First-principles data

Formula & System & Method & Remark & Shortest interfacial S-Ni bond, adsorbate S to substrate Ni [Å] & Largest change in d(S–H) from the free to the adsorbed molecule [Å] \\
\hline
H2S adsorbed on bare NiSi(010), in the setting Pnma, whose b is the shortest axis & coverage 0.89 per nm², intact & r²SCAN+rVV10 & the thin slab distorts; the surface is metastable, as it has a lower form; at best metastable, as a reacted form is lower in r2SCAN+rVV10; a bond of the surface opens & 2.17 & 0.015 \\